Calculated properties

Within r²SCAN, the (10-2) face of monoclinic Ga3CuYb (space group C2/m, monoclinic) (Ga3CuYb termination above Ga3CuYb) is found to have an outward relaxation of surface Cu atoms relative to the slab center of -0.02 angstrom and an outward relaxation of surface Yb atoms relative to the slab center of -0.12 angstrom.
The (100) face of zinc blende cadmium sulphide (a half-occupied layer of Cd termination above S) was studied in r²SCAN, where its outward relaxation of surface Cd atoms relative to the slab center equals -1.17 angstrom.
The (100) surface of BaPr2NiO5 (space group Immm) (ending in BaPr2NiO5 over BaPr2NiO5) was studied in r2SCAN+U, where its outward relaxation of surface Pr atoms relative to the slab center equals -0.03 angstrom, its outward relaxation of surface Ba atoms relative to the slab center equals -0.45 angstrom and its outward relaxation of surface Ni atoms relative to the slab center equals -0.05 angstrom.
The (010) face of monoclinic TiBa2OF6 (space group Cc, monoclinic) (F termination above BaF) was studied in r²SCAN, where its outward relaxation of surface F atoms relative to the slab center equals -0.04 angstrom.
Within r²SCAN, the (111) surface of CaScS2F (space group P4/nmm) (ending in Ca over S) is found to have an outward relaxation of surface Ca atoms relative to the slab center of -0.25 angstrom.
Within r2SCAN+U, the (010) face of clinopyroxene cobalt metagermanate (2 O termination above Co) is found to have an outward relaxation of surface O atoms relative to the slab center of -0.05 angstrom.
The (001) surface of PrRhSi2 (space group Cmcm) (ending in PrRhSi2 over PrRhSi2) was studied in r²SCAN, where its outward relaxation of surface Pr atoms relative to the slab center equals -0.07 angstrom and its outward relaxation of surface Rh atoms relative to the slab center equals 0.04 angstrom.
The (133) face of orthorhombic selenium monosulfide (space group Fddd, orthorhombic) (SeS termination above SeS and SeS) was studied in r2SCAN+rVV10, where its outward relaxation of surface S atoms relative to the slab center equals -0.61 angstrom and its outward relaxation of surface Se atoms relative to the slab center equals -0.37 angstrom.
The (101) face of tetragonal SnPt4Ni3 (space group I4/mmm, tetragonal) (a half-occupied layer of Ni termination above Pt) was studied in r²SCAN, where its outward relaxation of surface Ni atoms relative to the slab center equals -0.32 angstrom.
The (100) face of monoclinic NaZnSO4F (space group C2/c, monoclinic) (O termination above O and NaZnSF) was studied in r²SCAN, where its outward relaxation of surface O atoms relative to the slab center equals 0.02 angstrom.
Within r²SCAN, the (210) face of orthorhombic PtZrSi (space group Pnma, orthorhombic) (Si termination above Zr) is found to have an outward relaxation of surface Si atoms relative to the slab center of 0.00 angstrom.
Within r2SCAN+rVV10, the (001) face of monoclinic Au4Sr3Sb2 (space group C2/m, monoclinic) (Au termination above Sr and Sb) is found to have an outward relaxation of surface Au atoms relative to the slab center of -0.27 angstrom.